First-principles data

When a surface Zn atom (bonded to O and 2 F, and to O of the adsorbate; 0.9 Å below the adsorbate-free surface's top heavy atom; one of 2 alike) beside reacted acetylacetone (enol) (split into C5H7O2 (on Zn) and H (on O)) on wurtzite ZnO(10-10) face after fluorination to 11.9 F atoms per nm² (coverage 0.75 per nm²) is calculated with r2SCAN+rVV10 (remark: the surface is metastable, as it has a lower form; other products may be lower), the interatomic distance between bonded Zn and O atoms is 1.93 angstrom, the smallest bonded Zn–F distance is 1.98 angstrom, the longest Zn–F bond length is 2.01 angstrom and the surface–adsorbate Zn–O bond length is 2.03 angstrom.